First-principles data

formula & symmetry & system & method & remark & result \\
\hline
GdAu$_{2}$Si$_{2}$ & I4/mmm & (100) facet, 4.2 Å film & HSE12s & doubtful: it includes the strain energy of another functional's geometry & surface formation energy 1.20 J m-2 \\
SrO2 & Cmcm & (100) surface, 5.2 Å film & GW (G0W0 from r²SCAN) & doubtful & calculated smallest valence-to-conduction band gap at the same k-point 5.499 eV \\
MoCuAl$_{2}$ & P4/mmm & indium on the aluminum site (InAl), 6.25% In & r2SCAN & - & lattice parameter along the a axis 4.018 Å; c lattice constant 3.511 Å; average distance from the dopant site to its 12 nearest neighbors 2.779 Å; volume change per atom 1.529 % \\
Li6CuB4O10 & P1 & neutral Cu-on-B antisite (site 2 of 4), 42-atom cell & PBEsol+U & - & net μ$_{spin}$ per cell 2 μ_B; maximum atom-resolved spin moment 0.667 μ_B \\
La$_{3}$Ti$_{2}$N$_{6}$ & - & thin (101)-oriented layer, about 8 Å thick (on the ordered crystal's own axes), with V for the outermost Ti & r2SCAN & - & ionization potential 4.23 eV \\
WPd$_{6}$Zn & P4/mmm & neutral palladium antisite on the zinc site (PdZn), 32-atom cell, from the pure elements & HSE06 & doubtful: it includes the strain energy of another functional's geometry & defect formation energy 1.45 eV \\
InGa$_{3}$Al$_{2}$N$_{6}$ & C2 & (100) facet, 14.4 Å film & PBEsol & - & surface formation energy 2.07 J m-2 \\
Ni$_{6}$Co$_{5}$Pt & Pm & - & PET-OMat-S (machine-learned potential) & - & B$_{0}$ 189 GPa \\
ScHf3Al8 & P3m1 & neutral Al vacancy (site 3 of 4), 36-atom cell, from the pure elements & r2SCAN & - & defect formation energy 2.08 eV \\
Zr$_{2}$C & - & thin (001)-oriented layer, about 9 Å thick, with Hf for the outermost Zr & PBEsol & - & E$_{vac}$ − E$_{F}$ 3.71 eV \\
CuGa$_{2}$AsTe$_{2}$ & I-4m2 & (100) facet, 8.3 Å film & MS0 & - & conduction band minimum below the vacuum level 4.02 eV \\
NbW3SSe7 & Pm & neutral W vacancy (site 3 of 3), 24-atom cell & rVV10 & - & D(E) averaged from about 0.4 eV below to about 0.4 eV above E$_{F}$ 0.503 states/eV per atom \\